DFT results

Within PBEsol, PdNb₈ (Fmmm, orthorhombic) is found to have a cell volume per atom of 17.2 Å³/atom. Cr (Pm3̄n, cubic) was studied in AM05, where its density of states within about 0.4 eV of the Fermi energy equals 0.836 states/eV per atom. A slab model of the (101̄0) surface of Bi₂Sn₃PdSr₃ (≈14-Å-thick layer with the outermost Sr substituted by Ca, indices in the ordered crystal's lattice basis) was studied in HSE06, where its density of states within about 0.2 eV of the Fermi energy equals 0.246 states/eV per atom. A Pt dopant on a Rh site (PtRh) (next to 8 Al and 6 Rh) in Al₃CuRh₄ (Pmmm, orthorhombic) (1 out of 16) was studied in HSE06, where its density of states within about 0.4 eV of the Fermi energy equals 0.261 states/eV per atom. The (11-20) surface of CsIF6 (R-3) (12.2 Å film) was studied in PET-MAD-S 1.6 (machine-learned potential), where its specific surface energy equals 0.06 J m-2. The (112̄0) surface of Al₂GdSi₂ (P3̄m1, trigonal) (8.3-Å-thick slab) was studied in HSE06, where its workfunction equals 4.04 eV. Cu₁₆AgLi (C2/m, monoclinic) was studied in PET-MAD-S 1.6 (machine-learned potential), where its incompressibility equals 121 GPa. A 2D sheet of SnP₂O₆F₂ (P3̄, trigonal) (2L) was studied in HSE06+D3, where its cleaving energy equals 0.17 J m-2. The (010) surface of MoNbTaP₃ (Cm, monoclinic) (9.8-Å-thick slab) was studied in PBEsol, where its density of states within about 0.2 eV of the Fermi energy equals 0.610 states/eV per atom. The (110) surface of BiInCuCo (Pmc2₁, orthorhombic) (16.1-Å-thick slab) was studied in BEEF-vdW, where its workfunction equals 4.31 eV. Within PBEsol, MnRu2As (Fm-3m) is found to have a density of states within about 0.4 eV of the Fermi energy of 0.594 states/eV per atom, a spin polarisation of the electronic states near the Fermi level of 75.80 %, a largest local magnetic moment (spin contribution) of 3.275 μ_B, a magnetocrystalline anisotropy energy (MAE, easy axis positive) of 0.000 meV/atom, a volumetric magnetocrystalline anisotropy Kmc (positive for easy axis, negative for easy plane) of 0.000 MJ/m³ and an orbital magnetic moment μL of the most magnetic species of 0.035 μ_B. A neutral Si-on-Sn antisite (site 2 of 4) in Sn4SiGe5 (Cm) (30-atom cell) was studied in PBEsol, where its density of states within about 0.4 eV of the Fermi energy equals 0.105 states/eV per atom.